Formula, Space group, Method, Result, measured
LaRu2SiAs, I4mm, DFT-r2SCAN, resistivity times mean free path along worst axis 24.1 ×10⁻¹⁶ Ω m², -
Li2EuGeSe4, I-42m, DFT-r2SCAN, calculated band gap 0.2 eV, -
KLiWO4·H2O, Pbca, DFT-r2SCAN, "electrons per atom (filled shells, H 1s) 0.4; band centre from the valence band top (filled shells, H 1s) -6.10 eV", -
Ti2Ru3As2, R3m, r2SCAN shifted to the HSE06 gap, refractive index at 589 nm (across c) 6.70; refractive index at 589 nm (along c) 6.26, -
La3CoO7, Cmcm, r2SCAN+U, magnetisation 0.16 T; spin polarisation at Fermi level 1 %, -
RbScP2S7, C2, DFT-r2SCAN, r2SCAN gap without the coupling 2.33 eV, -
TeSe2, P2_1, r2SCAN+rVV10, "electrons per atom (filled shells, Te 5s) 1.9; band centre from the valence band top (filled shells, Te 5s) -11.01 eV; electrons per atom (filled shells, Te 5p) 3.8; band centre from the valence band top (filled shells, Te 5p) -3.00 eV; electrons per atom (filled shells, Se 4p) 4.2; band centre from the valence band top (filled shells, Se 4p) -3.35 eV", -
Mg5WIr6, Immm, DFT-r2SCAN, plasma frequency 4.81 eV; rms Fermi velocity 6.34 ×10⁵ m/s; resistivity times mean free path 14.4 ×10⁻¹⁶ Ω m²; lowest plasma frequency 4.33 eV; highest plasma frequency 5.09 eV; resistivity times mean free path along best axis 12.4 ×10⁻¹⁶ Ω m², -
RbPdNp2S4, Cmcm, DFT-r2SCAN, nearest neighbours (Pd–S) 2.42 Å; nearest neighbours (Np–S) 2.71 Å; nearest neighbours (Rb–S) 3.22 Å, -
Ni2Rh3Pt4, C2/m, DFT-r2SCAN, plasma frequency 4.91 eV; rms Fermi velocity 3.35 ×10⁵ m/s; resistivity times mean free path 7.74 ×10⁻¹⁶ Ω m²; lowest plasma frequency 4.25 eV; highest plasma frequency 5.29 eV; resistivity times mean free path along best axis 6.96 ×10⁻¹⁶ Ω m², -
ZrBr, R-3m, r2SCAN+rVV10, shear modulus 16.0 GPa; Young's modulus 42.7 GPa; Poisson ratio 0.33; density 5.66 g/cm³; hydrostatic bulk modulus 37.4 GPa; universal anisotropy index 1.8, -
LaTiTaO6, C2, DFT-r2SCAN, volume 13 Å³/atom, -
U(PO4)F2, Pmmn, r2SCAN+rVV10 shifted to the HSE06 gap, refractive index at long wavelengths 1.62; electronic permittivity 2.62; refractive index at 589 nm 1.64; birefringence at long wavelengths 0.010; birefringence at 589 nm 0.012; Abbe number 43, -
Ca5Ag2Zn, I4/mcm, DFT-r2SCAN, energy of formation -0.2 eV/atom, -
Ti4GaSn, C2/m, DFT-r2SCAN, reflectance (450 nm) 51 %; reflectance (550 nm) 53 %; reflectance (633 nm) 53 %; reflectance (650 nm) 53 %, -
La3CuAg2, P4/mmm, DFT-r2SCAN, absorption of a small sphere in water (400 to 700 nm) 25 μm²/μm³; absorption of a small sphere in water (700 to 1350 nm) 7.5 μm²/μm³, -
CoSO4, P3_121, r2SCAN+U, hole mass (along c) 21 m_e, -
CaNi2In5, Immm, DFT-r2SCAN, absorption of a small sphere in water (400 to 700 nm) 14 μm²/μm³; absorption of a small sphere in water (700 to 1350 nm) 4.4 μm²/μm³, -
Eu3MnO6, R-3, r2SCAN+U, states at the Fermi level 0.83 per eV per atom, -
La3AuSnS7, P6_3, DFT-r2SCAN, bulk modulus 62 GPa, -
CeYO2Se, Cm, DFT-r2SCAN, electron mass (along b) 1.1 m_e; electron mass (along c) 2.3 m_e; electron mass (along a) 11 m_e, -
SrLaZn3, Cmcm, DFT-r2SCAN, field gradient Vzz (Sr) 0.65 ×10²¹ V/m²; quadrupole coupling size (Sr) 4.81 MHz; highest NQR line (Sr) 0.784 MHz, -
Pu4ZrO10, R-3m, DFT-r2SCAN, electron mass (in the ab plane) 4.0 m_e, -
RbCuCl3, C2/c, r2SCAN+U+rVV10, Curie Weiss temperature 0.20 K, "RbCuCl3 (γ, C2): Curie-Weiss temperature = -9 K (in the basal plane)"
Ba4FeTi2O10, Cmce, r2SCAN+U, electron mass (along c) 1.8 m_e; electron mass (along a) 5.3 m_e; electron mass (along b) 10 m_e, -
TaV2W3, P4/mmm, DFT-r2SCAN, states at Fermi level with spin-orbit coupling 0.83 per eV per atom; cohesive energy with spin-orbit coupling 6.65 eV/atom, -
K2URuO6, Fm-3m, DFT-r2SCAN, permittivity at 633 nm (ε1) 3.8; permittivity at 633 nm (ε2) 2.6, -
Mn2Ti3W(PO4)6, R3, r2SCAN+U shifted to the HSE06 gap, calculated onset above band gap 0.03 eV; onset of direct absorption at 10 per μm 1.88 eV; direct absorption at 589 nm 0.020 per μm; efficiency of an ideal solar cell 0.5 μm thick by direct absorption 18.6 %, -
Hf5Fe4Ag, P4/mmm, DFT-r2SCAN, "electrons per atom (filled shells, Hf 5d) 3.1; band centre from the Fermi level (filled shells, Hf 5d) -2.28 eV; electrons per atom (filled shells, Fe 3d) 6.9; band centre from the Fermi level (filled shells, Fe 3d) -1.64 eV; electrons per atom (filled shells, Ag 4d) 9.7; band centre from the Fermi level (filled shells, Ag 4d) -5.51 eV", -
ZrMnCoP2, I-4m2, DFT-r2SCAN, volume 13 Å³/atom, -
Rb3TlV2O8, P-3m1, r2SCAN shifted to the HSE06 gap, refractive index at 589 nm (across c) 1.91; refractive index at 589 nm (along c) 1.97, -
AcScPd2Ga2, P-3m1, DFT-r2SCAN, colour CIELAB (L*) 71; colour CIELAB (a*) 4; colour CIELAB (b*) 1; colour CIELAB (C*) 4, -